tetragonal Mg2NiRh2PdZn2 in P-4m2, tetragonal was studied in r²SCAN, where its elastic tensor component C11 equals 249 GPa, its elastic tensor component C12 equals 70.5 GPa, its elastic tensor component C13 equals 119 GPa, its elastic tensor component C33 equals 201 GPa, its elastic tensor component C44 equals 91.7 GPa and its elastic tensor component C66 equals 43.2 GPa.
monoclinic Ba8Mg2Ag in C2/m, monoclinic was studied in r²SCAN, where its elastic tensor component C46 equals 0.9 GPa.
LaYO2(CN2) in P3m1 was studied in r²SCAN, where its elastic tensor component C11 equals 166 GPa, its elastic tensor component C12 equals 86.4 GPa, its elastic tensor component C13 equals 82.8 GPa, its elastic tensor component C33 equals 206 GPa, its elastic tensor component C44 equals 7.4 GPa and its elastic tensor component C14 equals -3.2 GPa.
hexagonal PdAg2F in P-6m2, hexagonal was studied in r²SCAN, where its elastic tensor component C11 equals 151 GPa, its elastic tensor component C12 equals 90.5 GPa, its elastic tensor component C13 equals 91.4 GPa, its elastic tensor component C33 equals 255 GPa and its elastic tensor component C44 equals 17.8 GPa.